PBEsol run on B2 WMo, +1% biaxial strain parallel to (001) finished: density of states within about 0.2 eV of the Fermi energy = 0.529 states/eV per atom, average vF = 6.277 10⁵ m/s, energy relative to the unstrained structure = 5.244 meV atom⁻¹, average in-plane stress (tensile positive) = 5.644 GPa